Ga2O3 with an amorphous structure, O atom (bonded to 3 Ga; 3.46 Å from the defect) at an O vacancy holding one H (charge -1; as H on metal; the missing O was bonded to 3 Ga; nearest metals Ga at 1.4 Å, Ga at 1.5 Å, Ga at 2.6 Å, Ga at 2.8 Å and Ga at 3.4 Å) by r²SCAN (remark: not checked against measurements; a learned potential made the glass; the structure isn't a minimum in HSE06; metals trap two of the electrons; without the cell's charged background, about 0.2 eV higher per unit of positive charge; with the core hole its sign may differ) → O 1s XPS binding energy shift (initial-state approximation) referenced to the mean of all O sites in the defect-free film -0.22 eV, initial-state O 1s core-level shift (CLS) from the same atom's binding energy in the pristine structure -0.24 eV
a-In–Ga–Zn–O with cation ratio In:Ga:Zn = 1:3:6, O atom (bonded to 1 Ga and 3 Zn; 2.86 Å from the defect) at an O vacancy holding one H (charge -1; as H on metal; the missing O was bonded to 4 Zn; nearest metals Zn at 1.6 Å, Zn at 1.8 Å, Zn at 1.8 Å, Zn at 2.3 Å and Zn at 3.1 Å) by r²SCAN (remark: not checked against measurements; a learned potential made the glass; metals trap two of the electrons, and in HSE06 such forms are almost never as stable as charge +1; without the cell's charged background, about 0.2 eV higher per unit of positive charge; with the core hole its sign may differ) → O 1s XPS binding energy shift (initial-state approximation) referenced to the mean of all O sites in the defect-free film 0.17 eV, initial-state O 1s core-level shift (CLS) from the same atom's binding energy in the pristine structure -0.19 eV
amorphous In-Ga-Zn oxide (In:Ga:Zn = 1:3:2), O atom (bonded to 1 In and 2 Ga; 3.51 Å from the defect) at interstitial H (charge +1; as a hydroxyl; nearest metals Zn at 2.3 Å, In at 2.6 Å, Ga at 2.8 Å, Zn at 2.9 Å and Ga at 2.9 Å) by r²SCAN (remark: not checked against measurements; a learned potential made the glass; includes a lasting rearrangement of the glass; without the cell's charged background, about 0.2 eV higher per unit of positive charge; with the core hole its sign may differ) → O 1s XPS binding energy shift (initial-state approximation) referenced to the mean of all O sites in the defect-free film 0.44 eV, initial-state O 1s core-level shift (CLS) from the same atom's binding energy in the pristine structure -0.17 eV
non-crystalline Ga-Zn oxide of metal composition Ga:Zn = 1:2, O atom (bonded to 1 Ga and 3 Zn; 2.89 Å from the defect) at interstitial H (charge -1; as H on metal; nearest metals Ga at 1.5 Å, Ga at 2.6 Å, Zn at 2.9 Å, Zn at 3.0 Å and Ga at 3.1 Å) by r²SCAN (remark: not checked against measurements; a learned potential made the glass; usually not the lowest form at this charge; includes a lasting rearrangement of the glass; without the cell's charged background, about 0.2 eV higher per unit of positive charge; with the core hole its sign may differ) → O 1s XPS binding energy shift (initial-state approximation) referenced to the mean of all O sites in the defect-free film -0.02 eV, initial-state O 1s core-level shift (CLS) from the same atom's binding energy in the pristine structure -0.58 eV
amorphous In-Ga-Zn oxide (In:Ga:Zn = 1:4:1), O atom (bonded to 1 In, 1 Ga and 1 Zn; 3.01 Å from the defect) at an O vacancy holding one H (charge -1; as H on metal; the missing O was bonded to 3 Ga and 1 Zn; nearest metals Ga at 1.5 Å, Ga at 1.8 Å, Zn at 2.2 Å, Ga at 2.4 Å and Zn at 3.4 Å) by r²SCAN (remark: not checked against measurements; a learned potential made the glass; it may ionize in a larger cell; metals trap two of the electrons, and in HSE06 such forms are almost never as stable as charge +1; without the cell's charged background, about 0.2 eV higher per unit of positive charge; with the core hole its sign may differ) → O 1s XPS binding energy shift (initial-state approximation) referenced to the mean of all O sites in the defect-free film -0.31 eV, initial-state O 1s core-level shift (CLS) from the same atom's binding energy in the pristine structure -0.38 eV
InGaZnO4 with an amorphous structure, O atom (bonded to 1 In, 1 Ga and 1 Zn; 3.30 Å from the defect) at an O vacancy (charge +2; the missing O was bonded to 1 In, 1 Ga and 2 Zn; nearest metals Zn at 2.2 Å, Zn at 2.4 Å, Ga at 2.5 Å, In at 2.6 Å and Ga at 3.5 Å) by r²SCAN (remark: not checked against measurements; a learned potential made the glass; without the cell's charged background, about 0.2 eV higher per unit of positive charge; with the core hole its sign may differ) → O 1s XPS binding energy shift (initial-state approximation) referenced to the mean of all O sites in the defect-free film 0.29 eV, initial-state O 1s core-level shift (CLS) from the same atom's binding energy in the pristine structure 0.11 eV
a-In–Ga–Zn–O with cation ratio In:Ga:Zn = 4:1:1, O atom (bonded to 3 In and 1 Ga; 3.15 Å from the defect) at an O vacancy (charge 0; the missing O was bonded to 4 In; nearest metals In at 1.8 Å, In at 2.1 Å, In at 2.2 Å, In at 2.8 Å and In at 3.5 Å) by r²SCAN (remark: not checked against measurements; a learned potential made the glass; includes a lasting rearrangement of the glass; with the core hole its sign may differ) → O 1s XPS binding energy shift (initial-state approximation) referenced to the mean of all O sites in the defect-free film 0.62 eV, initial-state O 1s core-level shift (CLS) from the same atom's binding energy in the pristine structure 0.25 eV
a-In–Ga–Zn–O with cation ratio In:Ga:Zn = 3:2:1, O atom (bonded to 2 In and 2 Ga; to 2 In and 1 Ga without the defect; 3.30 Å from the defect) at interstitial H (charge +1; as a hydroxyl; nearest metals Zn at 2.3 Å, Ga at 2.4 Å, In at 2.6 Å, Ga at 3.0 Å and In at 3.0 Å) by r²SCAN (remark: not checked against measurements; a learned potential made the glass; without the cell's charged background, about 0.2 eV higher per unit of positive charge; with the core hole its sign may differ) → O 1s XPS binding energy shift (initial-state approximation) referenced to the mean of all O sites in the defect-free film 0.24 eV, initial-state O 1s core-level shift (CLS) from the same atom's binding energy in the pristine structure 0.39 eV